Simulation summary

PdPt2Co (space group P4/mmm), parallel (FM) spin order by DFT (PBEsol) => net magnetization 0.7 μB per atom